formula  symmetry  case  method  result
Mg19SiN10S2  P63/mmc  -  HSE06  theoretical minimum direct band gap 1.54 eV
orthorhombic Mg2(CH2O2N)(BO3)  Ama2  -  r2SCAN+rVV10  bulk modulus B 45 GPa
MnThN3  Pm-3m  -  r2SCAN  bulk modulus B 235 GPa
orthorhombic W2S5  Amm2  -  r2SCAN+rVV10  mass per unit volume 6.20 g cm⁻³; E_hull (compound itself excluded from the hull) 157 meV per atom; cohesive energy (E_coh) 5.23 eV atom⁻¹; DOS(EF) 0.06 per eV per atom
tetragonal BiCaNa  P4/nmm  -  the relaxation of a second structure type (r2SCAN)  ΔEg^DFT (initial phase → half-Heusler) 0.80 eV; volumetric change ΔV/V on adopting the C1_b (half-Heusler) structure 13.4 %
NaLiLu2(NO3)8  P1  -  HSEsol  theoretical minimum direct band gap 5.36 eV; mass per unit volume 2.39 g cm⁻³; E_hull (compound itself excluded from the hull) 4 meV per atom
orthorhombic Ta4Hf2CaSrO12  Pmmm  -  r2SCANh  enthalpy of formation -3.19 eV atom⁻¹
SrFe5OsO11  P63mc  transition: Curie  HSE06 fit to orders, Monte Carlo  TC (HSE06, energy mapping) 593 K
RuBi3  Pnma  -  r2SCAN+rVV10  net magnetization 0.00 μB per atom
orthorhombic Zr2NiLa4N7  Immm  double counting: fixed, bands: r2scan, kelvin: 600  r2SCAN+DMFT at 600 K with a fixed double counting  magnetic-ion PDOS normalized to the total DOS at the poorer DMFT gap edge (0 when the gap is absent or determined by a wide band) 0.00 %
Zn2InO4  P-1  -  r2SCAN+rVV10  mass per unit volume 5.76 g cm⁻³; E_hull (compound itself excluded from the hull) 58 meV per atom; cohesive energy (E_coh) 4.07 eV atom⁻¹
orthorhombic ThRa2O4  Pbam  -  HSE06  Young's modulus E from the HSE06 hybrid functional 95 GPa; modulus of rigidity 36 GPa; K 88 GPa; minimum shear modulus 22.3 GPa; minimum thermal conductivity κ_min 0.6 W/(m K)
orthorhombic PdGeS3  Pbam  -  HSE06 with spin-orbit coupling  theoretical bandgap 2.41 eV
trigonal ZnNiAsBr  P3m1  -  r2SCAN+rVV10  volume per atom 18.4 Å^3/atom
VMnIn2  P4/mmm  -  r2SCAN  net magnetization 0.00 μB per atom
monoclinic BeAu5VSb3  Pm  -  r2SCAN+rVV10  maximum magnetic moment on an individual atom 2.14 μ_B; magnetic polarization J 0.00 T; Fermi-level spin polarization magnitude 0.00 %